Ga2Ag2TeS3 (C2, #5)
functional: strained cells' levels (r²SCAN, without spin-orbit coupling)
hole deformation potential: 2.2 eV

LaTlSe2 (Fd-3m, #227), temperature: 600, bands: hse06, carriers: holes, doping: 19
functional: strained cells' levels (r²SCAN, without spin-orbit coupling)
hole deformation potential: 1.6 eV

GaAuCd2Te4 (I-42m, #121), temperature: 600, bands: hse06, carriers: holes, doping: 19
functional: strained cells' levels (r²SCAN, without spin-orbit coupling)
hole deformation potential: 2.3 eV

NiCd2O4 (P4122, #91), temperature: 600, bands: hse06, carriers: holes, doping: 19
functional: strained cells' levels (r²SCAN, without spin-orbit coupling)
hole deformation potential: 1.2 eV

β-Ga2Se3
functional: strained cells' levels (r²SCAN, without spin-orbit coupling)
hole deformation potential: 2.0 eV

Ni3Hg2O8 (C2/m, #12), temperature: 600, bands: hse06, carriers: holes, doping: 19
functional: strained cells' levels (r²SCAN, without spin-orbit coupling)
hole deformation potential: 2.2 eV

SnSe2 (Fd-3m), temperature: 900, bands: hse06, carriers: holes, doping: 19
functional: strained cells' levels (r²SCAN, without spin-orbit coupling)
hole deformation potential: 1.3 eV

Ti2BiKO6 (I4mm, #107), temperature: 300, bands: hse06, carriers: holes, doping: 19
functional: strained cells' levels (r²SCAN, without spin-orbit coupling)
hole deformation potential: 1.0 eV